Crystal & System & Functional & Remark & Result \\
\hline
bare tungsten(110) & tricarbonyl(trimethylenemethane)ruthenium adsorbed on a full inhibitor layer of butanethiol (bound by BuSH → C4H9S* + ½ H2; 6.1 per nm²), 1.48 nm² periodic slab model & r2SCAN+rVV10 & - & shortest distance from the molecule's O to an inhibitor's H 2.72 Å; height of the precursor's Ru above the undisturbed layer's top heavy atom 3.8 Å; net Bader charge of the adsorbed molecule -0.02 e \\
bare Mo(110) & Mo(CO)6 adsorbed on a full inhibitor layer of hexanethiol (bound by HexSH → C6H13S* + ½ H2; 5.9 per nm²), 1.54 nm² cell & r2SCAN+rVV10 & - & shortest distance from the molecule's O to an inhibitor's H 2.60 Å; height of the precursor's Mo above the undisturbed layer's top heavy atom 3.9 Å; net Bader charge of the adsorbed molecule -0.08 e \\
amorphous SiO₂ film surface with an areal OH density of 4.1/nm² & dicarbonyl(methylcyclopentadienyl)(nitrosyl)molybdenum adsorbed on a full inhibitor layer of bis(dimethylamino)dimethylsilane (bound by SiMe2(NMe2)2 + H* → SiC4H12N* + C2H7N; 2.1 per nm²), less one molecule per cell,, 1.45 nm² periodic slab model & r2SCAN+rVV10 & one patch of a glass that a learned potential made; the reference layer relaxed to a lower form; the slab has a lower form & shortest distance from the molecule's O to an inhibitor's H 2.50 Å; height of the precursor's Mo above the undisturbed layer's top heavy atom -0.6 Å; net Bader charge of the adsorbed molecule 0.00 e \\